First-principles data

[r2SCAN] Re2CaO8 in C2/m, no. 12: crystal density = 4.39 g/cm^3, atomisation energy per atom = 5.79 eV per atom; vs experiment: Re2CaO8 (phase not stated): density = 4.94 g/cm³
[HSE06] ScOCl in R-3m: computed band-gap energy = 5.2 eV
[PBEsol] CdBaC4 in Fmmm, no. 69, wavelength: 450, thickness: 10: CIE b* = 7, C* = 7, α_sol (flat surface) = 44 %, daylight transmittance at a film thickness of 10 nm = 55 %, hyperbolic bandwidth = 0.00 eV, reflectance difference between polarizations at 450 nm = 21 points
[PBEsol] In3Cu2Ba in P6/mmm, no. 191: magnetic moment per atom = 0.0 μ_B/atom
[r2SCAN+rVV10] MnMgCl6 in R3, no. 146: computed band-gap energy = 1.7 eV
[r2SCAN] BaNiSn3 in I4mm: resistivity ρ at 300 K = 21 micro-ohm cm
[r2SCAN] Ir5Mg2SiB2 in P4/mbm, no. 127: magnetic moment per atom = 0.0 μ_B/atom
[PBEsol, at 300 K with vibrations] cubic ZrB: finite-temperature volume V at room temperature (DFT-PBEsol, vibrations included) = 14.49 Å^3/atom
[r2SCAN+rVV10] Ba3B2Se6 in C2/c, no. 15: computed smallest valence-to-conduction band separation at the same k-point = 2.32 eV
[HSE06] Sn2TeI2 in R-3m, no. 166: computed smallest valence-to-conduction band separation at the same k-point = 1.28 eV
[HSE06] BeAl3ZrO12B3 in R32, no. 155: computed smallest valence-to-conduction band separation at the same k-point = 4.07 eV
[HSE06] hexagonal delafossite ScCuO2: computed band-gap energy = 3.7 eV; vs experiment: ScCuO2 (phase not stated): optical gap = 3.3 eV